DFT results

When Ga2BiSbS4 in P2 is calculated with r²SCAN (remark: doubtful: the cell and its end members may not have kept one structure), the mixing enthalpy with respect to P2/c GaBiS2 and P2/c GaSbS2 is -1.836 meV atom⁻¹.